DFT results

interstitial H in amorphous In-Ga-Zn oxide (In:Ga:Zn = 1:1:2), mean over 6 sites with 1 Ga + 1 Zn around the site | hybrid DFT (HSE06) (remark: a learned potential made the glass; probably too shallow; leaves out levels buried in the valence band) | filled Kohn-Sham level of H relative to the conduction band minimum (charge -1): -2.00 eV
H_i defect in amorphous In-Mg oxide, cation ratio In:Mg = 5:1, local coordination 3 In, mean of 4 sites | hybrid DFT (HSE06) (remark: a learned potential made the glass; probably too shallow; leaves out levels buried in the valence band) | filled Kohn-Sham level of H relative to the conduction band minimum (charge -1): -1.78 eV